Simulation summary

## (010) Y₂RhSn surface (P2₁/m), 7.7 Å slab
SevenNet-0 (machine-learned potential) results
surface formation energy: 1.03 J/m2

## (010) NbPtSi surface (Pnma), 9.5 Å slab
PET-OMAD-S (machine-learned potential) results
surface formation energy: 2.40 J/m2

## (10-10) TaIrCo surface (P6₃/mmc), 11.0 Å slab
DFT-PBEsol results
surface formation energy: 2.83 J/m2

## (110) Cu₅Al₄ surface (I4/mmm), 11.1 Å slab
DFT-PBEsol results
surface formation energy: 1.53 J/m2

## Fe2PtPdNi2 (P4/mmm), (110) surface, 3.7 Å film
HISS results
remark: doubtful: it includes the strain energy of another functional's geometry
surface formation energy: 1.63 J/m2

## (100) LaPtInGa₂ surface (P4/nmm), 6.6 Å slab
DFT (r2SCAN) results
surface formation energy: 1.06 J/m2

## (100) PdPtGe surface (I-4m2), 9.9 Å slab
rMS-RPBEl results
remark: doubtful: it includes the strain energy of another functional's geometry
surface formation energy: 1.26 J/m2

## (10-11) HfAuN surface (R-3m), 12.1 Å slab
SevenNet-l3i5 (machine-learned potential) results
remark: doubtful: the cells may differ in a second way, such as a distortion that only some of them made, so their differences needn't come from the stated change
surface formation energy: 0.99 J/m2

## (100) Mg₅In surface (Amm2), 9.7 Å slab
DFT (r2SCAN) results
surface formation energy: 0.75 J/m2

## (11-20) HgZnO₂ surface (R-3m), 9.6 Å slab
r2SCAN+D4 results
surface formation energy: 0.67 J/m2

## (11-20) Ba₂Pt₆AlP surface (R-3m), 9.8 Å slab
DFT-PBEsol results
surface formation energy: 1.17 J/m2

## Y2ScIn3Se6 (C2/m), (010) surface, 12.0 Å film
MS1 results
remark: doubtful: it includes the strain energy of another functional's geometry
surface formation energy: 0.57 J/m2

## YO2 (C2/m), (010) surface, 5.6 Å film
HISS results
remark: doubtful: it includes the strain energy of another functional's geometry
surface formation energy: 1.55 J/m2

## (100) Rh₂Pt surface (I4/mmm), 5.4 Å slab
WC results
remark: doubtful: it includes the strain energy of another functional's geometry
surface formation energy: 2.81 J/m2

## (101) Zr₃Fe₂Au surface (P4/mmm), 8.9 Å slab
MACE-MPA-0 (machine-learned potential) results
surface formation energy: 1.83 J/m2

## (100) In₃P₂As surface (Pmn2₁), 6.3 Å slab
hybrid DFT (HSE06) results
surface formation energy: 0.67 J/m2